Nb-W-Mo compound NbWMo2 (Cmm2), (010)-oriented surface, 9.1 Å thick by r2SCAN => electronic DOS in a window of about ±0.2 eV centered on the Fermi energy 0.746 states/eV per atom
VMoN2 (P-3m1) by LDA => electronic DOS in a window of about ±0.2 eV centered on the Fermi energy 0.453 states/eV per atom, mean Fermi speed 5.104 10⁵ m/s
Co2HfSi2 (cobalt hafnium silicide) (I4/mmm), (100)-oriented surface, 3.7 Å thick by PW91 => electronic DOS in a window of about ±0.2 eV centered on the Fermi energy 0.872 states/eV per atom
OsO2 (P42/mnm), (100) surface, 4.5 Å film by PBEsol => electronic DOS in a window of about ±0.2 eV centered on the Fermi energy 0.891 states/eV per atom